formula & space group & case & method & remark & result \\
\hline
zinc-blende AlAs & F-43m & Ti on Al's site, charge +1 & DFT-PBEsol & - & onsite force constant Φ$_{ii}$ of the titanium atom along any direction 12.0 eV/Å² \\
monoclinic HfO$_{2}$ & - & Ti$_{\mathrm{Hf}}$ center, zero net charge & hybrid DFT (HSE06) & - & on-site IFC of Ti (softest axis) 17.7 eV/Å²; on-site force constant of Ti along the intermediate principal axis 19.3 eV/Å²; largest eigenvalue of the on-site force-constant matrix of Ti 21.3 eV/Å² \\
InAs & - & Ti$_{\mathrm{In}}$ center, q = +1 & DFT (r2SCAN) & the host's gap nearly or wholly closes in this functional & onsite force constant Φ$_{ii}$ of the titanium atom along any direction 11.1 eV/Å² \\
4H-SiC & - & Ti$_{\mathrm{C}}$ center, 4H phase, off-center Ti_C(h) in the +2 charge state, akin to a vacancy-interstitial complex & hybrid DFT (HSE06) & from a small supercell, whose images affect the defect strongly & on-site IFC of Ti (softest axis) 20.9 eV/Å²; on-site force constant of Ti along the intermediate principal axis 28.7 eV/Å²; largest eigenvalue of the on-site force-constant matrix of Ti 32.6 eV/Å² \\